{"formula": "GaHfNi2", "sg": "Fm-3m, no. 225", "xc": "r²SCAN", "reflectivity at 450 nm [%]": 36, "reflectivity at 550 nm [%]": 49, "reflectivity at 633 nm [%]": 46, "reflectivity at 650 nm [%]": 44}
{"formula": "ZnIr4La", "sg": "P-6m2, no. 187", "xc": "r²SCAN", "reflectivity at 450 nm [%]": 52, "reflectivity at 550 nm [%]": 58, "reflectivity at 633 nm [%]": 62, "reflectivity at 650 nm [%]": 63}
{"formula": "AlBa3O", "sg": "Pm-3m, no. 221", "xc": "r2SCAN+rVV10", "reflectivity at 450 nm [%]": 37, "reflectivity at 550 nm [%]": 39, "reflectivity at 633 nm [%]": 39, "reflectivity at 650 nm [%]": 39}
{"formula": "Zn5Y", "sg": "P6/mmm, no. 191", "xc": "r²SCAN", "reflectivity at 450 nm [%]": 52, "reflectivity at 550 nm [%]": 56, "reflectivity at 633 nm [%]": 63, "reflectivity at 650 nm [%]": 66}
{"formula": "Ni2La3", "sg": "R-3c, no. 167", "xc": "r²SCAN", "reflectivity at 450 nm [%]": 57, "reflectivity at 550 nm [%]": 55, "reflectivity at 633 nm [%]": 58, "reflectivity at 650 nm [%]": 58}
{"formula": "IrZrHf2N", "sg": "Cmcm, no. 63", "xc": "r²SCAN", "reflectivity at 450 nm [%]": 45, "reflectivity at 550 nm [%]": 50, "reflectivity at 633 nm [%]": 53, "reflectivity at 650 nm [%]": 54}
{"formula": "Ga3Pd12Nb", "sg": "P4/mmm, no. 123", "xc": "r²SCAN", "reflectivity at 450 nm [%]": 59, "reflectivity at 550 nm [%]": 64, "reflectivity at 633 nm [%]": 65, "reflectivity at 650 nm [%]": 65}
{"formula": "Ba2Pd4PtSb3", "sg": "P-4m2", "xc": "r²SCAN", "reflectivity at 450 nm [%]": 33, "reflectivity at 550 nm [%]": 50, "reflectivity at 633 nm [%]": 47, "reflectivity at 650 nm [%]": 47}
{"formula": "Sc3P2Se", "sg": "I4/mmm, no. 139", "xc": "r²SCAN", "reflectivity at 450 nm [%]": 35, "reflectivity at 550 nm [%]": 33, "reflectivity at 633 nm [%]": 32, "reflectivity at 650 nm [%]": 32}
{"formula": "Zr9Cu2P4", "sg": "P4/mbm", "xc": "r²SCAN", "reflectivity at 450 nm [%]": 42, "reflectivity at 550 nm [%]": 47, "reflectivity at 633 nm [%]": 51, "reflectivity at 650 nm [%]": 51}
{"formula": "BaCaMgGa", "sg": "F-43m", "xc": "r²SCAN", "reflectivity at 450 nm [%]": 62, "reflectivity at 550 nm [%]": 64, "reflectivity at 633 nm [%]": 59, "reflectivity at 650 nm [%]": 59}
{"formula": "SmNiZn", "sg": "P-62m", "xc": "r²SCAN", "reflectivity at 450 nm [%]": 58, "reflectivity at 550 nm [%]": 56, "reflectivity at 633 nm [%]": 56, "reflectivity at 650 nm [%]": 56}
{"formula": "Ga3MgY", "sg": "Cmcm, no. 63", "xc": "r²SCAN", "reflectivity at 450 nm [%]": 49, "reflectivity at 550 nm [%]": 46, "reflectivity at 633 nm [%]": 51, "reflectivity at 650 nm [%]": 50}
{"formula": "ZrBeGe", "sg": "P63/mmc", "xc": "r²SCAN", "reflectivity at 450 nm [%]": 47, "reflectivity at 550 nm [%]": 51, "reflectivity at 633 nm [%]": 52, "reflectivity at 650 nm [%]": 52}
{"formula": "AgIr2Y2", "sg": "Immm, no. 71", "xc": "r²SCAN", "reflectivity at 450 nm [%]": 43, "reflectivity at 550 nm [%]": 48, "reflectivity at 633 nm [%]": 51, "reflectivity at 650 nm [%]": 52}
{"formula": "MnRh4Zn3", "sg": "Pmmm", "xc": "r²SCAN", "reflectivity at 450 nm [%]": 53, "reflectivity at 550 nm [%]": 51, "reflectivity at 633 nm [%]": 53, "reflectivity at 650 nm [%]": 53}